First-principles data

Calculations on TaHfO3N (space group P2_1) with r²SCAN (remark: without LO-TO splitting) yield an ω_max(Γ) of 813 1/cm.